{"compound": "CH2C(O)O + O → CHC(O)O + OH reaction with all species adsorbed on Ru(10-11)", "method": "rev-vdW-DF2", "length of the breaking C-H bond in the transition state [Å]": 1.45, "forming H-O bond distance at the TS [Å]": 1.28, "TS imaginary mode frequency with a frozen slab (absolute value) [cm⁻¹]": 1495, "net QTAIM charge on the adsorbate in the transition state [e]": -1.56, "ZPE correction to the forward barrier [eV]": -0.15}